Calculated properties

MACE-MPA-0 (machine-learned potential) predicts that CoUP2(100) in P4/nmm (5.5 Å thick layer) has a surface energy of 1.53 J/m².
SOGGA gives rhombohedral NdOF(11-20) in R-3m (3.9 Å thick layer) an electron affinity of 2.93 eV.